Computed values

Compound & Symmetry & System & Theory & Remark & Result \\
\hline
α-cristobalite SiO2(101) with 4.9 single silanols per nm² & - & O atom (in C6H20HfN3O3Zr; bonded to Zr and Hf) of the adsorbed product of the step Zr-O-H* + Hf(NMe2)4 → Zr-O-Hf(NMe2)3* + HNMe2 (earlier: ZrCl4 binds at O-H and loses Cl as HCl, then H2O replaces the grafted group's Cl with OH, releasing HCl (three times)), coverage 0.61 per nm² & PBEsol ΔSCF on r2SCAN+rVV10 geometries & not checked against measurements; the product may have lower forms & ΔBE(O 1s) vs. gas-phase H₂O (reference O bonded to 2 H) -4.21 eV \\
amorphous InGaZnO₄ generated with a cooling rate of 270 K/ps & - & O atom (neighbours Ga at 1.83 Å (which has 4 O), Zn at 2.07 Å (4 O), Zn at 2.07 Å (3 O), In at 2.14 Å (6 O); 3.06 Å from the defect) at an O vacancy (charge +2; the missing O was bonded to 1 In, 1 Ga and 1 Zn; nearest metals Zn at 2.1 Å, In at 2.5 Å, Ga at 3.0 Å, Ga at 3.1 Å and Ga at 3.5 Å), 1 eV broadening, energies calibrated against the measured ZnO peak & LAK with a full core hole on r2SCAN geometries & not checked against measurements; a learned potential made the glass & O K-edge σ_abs at peak 1 of 3 1.09 Mb; O K-edge XAS peak cross-section (peak 2 of 3) 0.99 Mb; oxygen K-edge X-ray absorption cross section at peak 3 of 3 0.59 Mb \\
surface step CH₄(ads) → CH₃(ads) + H(ads) on CsCl-structured RuSi(110) with mixed Ru/Si termination & - & - & optB88-vdW//rev-vdW-DF2 & the same calculation in rev-vdW-DF2 missed its lab check & intrinsic activation energy of the surface step, from the adsorbed reactant 1.11 eV; transition-state level on the energy profile, with the gas-phase reactant as zero 0.95 eV \\
unsupported ultrathin film of rutile-phase SnO₂ (P42/mnm) consisting of 6 cation planes parallel to (100) & - & 2×1 lateral supercell (A = 30 Å²), top and bottom surfaces each carrying 1 NH₃ & one-shot HSE06 on r2SCAN+rVV10 orbitals and geometries & not checked against measurements; sensitive to the arrangement of H; the k-mesh can miss a band edge & ionisation potential averaged over the two faces 7.23 eV \\
gaseous V(iPr)Cl3 & - & name: trichloro(isopropyl)vanadium & ωB97M-V//ωB97X-D3(BJ) & - & V 3d component of the MO hosting the attached electron after geometry relaxation of the anion 81 %; Cl 3p component of the MO hosting the attached electron after geometry relaxation of the anion 15 %; excess-electron orbital RMS radius (optimised anion) 1.3 Å \\
CCHCHCC* → CHCHCC* + C* on Mo(111) & - & - & rev-vdW-DF2 & this method missed its lab check; a much lower path may exist & intrinsic activation energy of the surface step, from the adsorbed reactant 1.24 eV \\
SiH₃SiH₂SiH₂* → SiH₂SiH₂* + SiH₃* on Ni/Si-terminated NiSi(111) & - & - & rev-vdW-DF2 & - & stretched Si–Si distance of the dissociating bond in the transition state 3.12 Å; TS imaginary mode frequency with a frozen slab (absolute value) 71 cm^-1; transition-state net Bader charge of the adsorbate 0.26 e; ZPE correction to the forward barrier -0.02 eV \\
InN & P63mc & I2 stacking fault on (0001), with 10×10²⁰ free holes per cm³ & r2SCAN meta-GGA & not checked against measurements & fault energy per unit area 81.7 mJ/m² \\
acetic acid adsorbed on hydroxylated anatase TiO2(001), with 4.7 terminal OH per nm² & - & coverage 0.78 × 10¹⁴ cm⁻², molecular state & rev-vdW-DF2//r2SCAN+rVV10 & not checked against measurements; the real surface's reconstruction is left out & adsorption energy E_ads (negative = exothermic) -0.79 eV \\
zinc-blende AlP & - & aluminum-site sodium & r2SCAN meta-GGA & - & nearest-neighbor Na-P distance (charge state -1) 2.58 Å; off-center displacement of Na (charge state -1) 0.23 Å \\
single Co atom on free-standing ML 1H-WS₂ with an in-plane S divacancy, both vacancies in the top face at adjacent sites & - & - & r2SCAN+rVV10 & this method missed its lab check & binding energy at the global-minimum site with respect to the free atom, positive if bound 3.79 eV; transition-state energy relative to the isolated atom, for passage through the sheet -0.45 eV; ΔE at the most stable site vs. bulk Co 1.11 eV; energy of the penetration transition state referenced to bulk Co 4.44 eV; most favourable site energy, adatom on the perfect sheet taken as zero -1.64 eV; transition-state energy for passing through the sheet, relative to an adatom on the pristine sheet 1.69 eV \\
surface reaction TaF₂_ads + H_ads → TaF_ads + HF_ads on Si-terminated TaSi₂(101̄2) & - & - & harmonic transition-state theory on rev-vdW-DF2 & this method missed its lab check on barriers; the saddle is only one stage's, and another may be higher; DFT didn't follow the whole path & log10 of the forward rate coefficient in s⁻¹ per surface site at 200 °C, for unit coverages of the reactants -2.4; log10 of the forward rate coefficient in s⁻¹ per surface site at 300 °C, for unit coverages of the reactants 0.3; log10 of the forward rate coefficient in s⁻¹ per surface site at 400 °C, for unit coverages of the reactants 2.3; log10(k_rev/s⁻¹) at 300 °C, per site at unit coverages 10.0 \\
dissociative (e,2e) reaction of gas-phase SiS₂ leading to neutral SiS and the S⁺ ion & - & - & PBE0-D3(BJ)//ωB97X-D3(BJ) & not checked against measurements & thermodynamic threshold (T = 0 K) 13.96 eV \\
amorphous mixed oxide of indium, gallium and zinc in the atomic proportions 3:1:1 & - & O atom (of a hydroxyl; neighbours Ga at 1.94 Å (which has 4 O), Zn at 2.06 Å (4 O); H at 0.972 Å; 0.97 Å from the defect) at interstitial H (charge +1; as a hydroxyl; nearest metals Ga at 2.4 Å, Zn at 2.7 Å, Zn at 2.8 Å, Zn at 2.9 Å and Ga at 3.0 Å), 1 eV broadening, energies calibrated against the measured ZnO peak & r2SCAN with half a core hole & not checked against measurements; a learned potential made the glass & O K-edge σ_abs at peak 1 of 2 1.42 Mb; O K-edge XAS peak cross-section (peak 2 of 2) 0.75 Mb \\
monoclinic HfO₂ & - & hafnium-site molybdenum, charge -3, spin 1/2, about C1 symmetry, nucleus: Hf with 7 O at 1.99 to 2.41 Å and 1 Mo at 2.74 Å, 2.74 Å from the atom with the most spin & DD-PBE0 on HSE06 geometries & hardly checked against measurements for such a metal; this charge is never the stable one; the isotropic part lacks core polarization & Hf-177 isotropic HFCC -19.8 MHz; ¹⁷⁷Hf anisotropic hyperfine parameter b (A∥ = a + 2b) -0.76 MHz \\
MoO₂NCl_ads + H_ads → MoO₂N_ads + HCl_ads on Mo₂N(001) (β phase, Mo/N-terminated) & - & - & optB88-vdW//rev-vdW-DF2 & this method puts whole depositions too far uphill & ΔE_rxn (species adsorbed separately) 1.77 eV \\
gas-phase dissociative electron attachment e⁻ + iPrCpH → C5H5 (SMILES [C]1=CC=CC1) + iPr⁻ & - & parent molecule: 1-isopropylcyclopentadiene & CCSD(T)//ωB97X-D3(BJ) & not checked against measurements & thermodynamic threshold (T = 0 K) 4.71 eV \\
bare C54-TiSi2(001) & - & Cl atom (bonded to Si, and to Ti of the surface; Cl-Si 2.45 Å, Cl-surface Ti 2.42 Å; one of 2 alike) of intact adsorbed Si2Cl6, coverage 0.64 per nm² & RPBE ΔSCF on r2SCAN+rVV10 geometries & its lab check passed, but had no case like this; the thin slab distorts; the surface is metastable, as it has a lower form; partly dissociated, with a bond stretched by over 18%; at best metastable, as a reacted form is lower; a bond of the surface opens & BE(Cl 2p3/2) relative to the Fermi edge with single-line experimental calibration 198.87 eV \\
reaction Si2H6* → 2 SiH3* on Mo/Si-terminated tetragonal MoSi2(110) & - & - & harmonic transition-state theory on optB88-vdW//rev-vdW-DF2 & the same calculation in rev-vdW-DF2 missed its lab check on barriers; an adsorbate has partly split; it probably has a faster way to split & log10 of the forward rate constant in s⁻¹ at 200 °C 8.7; log10 of the forward rate constant in s⁻¹ at 300 °C 9.4; log10 of the forward rate constant in s⁻¹ at 400 °C 9.9 \\
reactant complex of the gas-phase oxidative addition Ir(MeCp) + HCl → IrH(MeCp)Cl & - & triplet state & ωB97M-V//ωB97X-D3(BJ) & not checked against measurements; strong spin-orbit coupling is left out & enthalpy minus the summed enthalpies of the isolated reactants, all at 298 K -83.7 kJ/mol \\
Cu(NH₂OH)₂(H₂O)₄²⁺ (aq) & - & octahedral, doublet, ligand bound by 1 O on N and 1 amine N, protonated at O on N and amine N; ligand, in any protonation state: hydroxylamine & ωB97M-V/SMD//B3LYP-D4 with no outer waters & - & IAO charge on Cu 1.39 e; mean IAO partial charge per coordinated NH₂OH 0.14 e; mean IAO partial charge on the H₂O ligands 0.08 e; highest IAO charge on any H atom 0.440 e; spin population on Cu 0.74 \\
a free-standing (100) film of 2 cation layers cut from β (C2/m) Ga2O3 & - & indexed on a 12.2 × 3.0 × 5.8 Å cell, bare & one-shot HSE06 on r2SCAN+rVV10 orbitals and geometries & not checked against measurements; the k-mesh can miss a band edge & average bulk-based EA of the two surfaces 4.12 eV \\
Pt2CuIn & P4/mmm & averaged over orientations, single crystal with fully diffuse surfaces & RPBE + a Boltzmann size-effect model & not checked against measurements; its bulk resistivity comes from a calculation that missed its lab check & 295 K resistivity of a square nanowire, 5 nm × 5 nm cross-section 43.1 micro-ohm cm; 295 K resistivity of a square nanowire, 10 nm × 10 nm cross-section 26.3 micro-ohm cm; 295 K resistivity of a square nanowire, 20 nm × 20 nm cross-section 17.7 micro-ohm cm; 295 K resistivity of a square nanowire, 50 nm × 50 nm cross-section 12.6 micro-ohm cm \\
free pair of neutral neon and chromium atoms & - & collision: head-on, energy: CM frame, electronic state: lowest found & scalar-relativistic r2SCAN & not checked against measurements & closest-approach distance at 1000 eV 0.402 Å; closest-approach distance at 3000 eV 0.2507 Å \\